GGA-PBEsol predicts that the (11-20) surface of W4C3 in R-3m (7.5 Å film) has an electron work function of 4.70 eV.

GGA-PBEsol gives a neutral La-site vacancy (VLa) in MgLaSn in #157 (27-atom cell, from the pure elements) a ΔE$_f$ of 2.20 eV.

HISS gives Sc$_2$S$_2$Te(010) in #71 (12.6 Å film) a computed minimum vertical band gap of 2.525 eV.

GGA-PBEsol gives monoclinic wolframite-type CuWO$_4$(010) (5.5 Å film) (remark: not the ground state) an electron work function of 6.63 eV.

r²SCAN predicts that Mo$_6$PtGa in #200 has a lattice parameter along the a axis of 4.964 Å.

HSE predicts that Sr3NiPbO6 in R-3c has a computed maximum gap around the Fermi energy of 2.166 eV, a computed energy gap between occupied and unoccupied states of 2.166 eV and a largest atomic spin magnetic moment of 1.703 μB.

r²SCAN gives Cr$_3$OsS$_4$ in #2 a mean atomic volume of 13.9 Å³/atom.

DFT-LDA predicts that Hf on the Sc site (HfSc) in Y$_4$ScAs$_5$ in #87 (1 in 4) (remark: doubtful: it includes the strain energy of another functional's geometry) has a substitutional energy of 0.55 eV.

r²SCAN predicts that Ir$_2$Rh(001) in #141 (5.7 Å film) has an average nearest-neighbour interatomic distance of 2.639 Å, a distance between the top and bottom atomic planes of the slab of 3.688 Å and a smallest interatomic separation of 2.629 Å.

GGA-PBEsol predicts that a neutral Cu interstitial in SnSi7C2Ge6 in Imm2 (32-atom cell, from the pure elements) has a ΔE$_f$ of -0.17 eV.

r2SCAN+SOC gives V$_2$IrC in #194 a DOS near E$_F$ (about ±0.2 eV) of 0.578 states/eV per atom.

r²SCAN predicts that Rb$_2$TeBrCl$_3$I$_2$ in #8 has a B$_0$ of 10 GPa.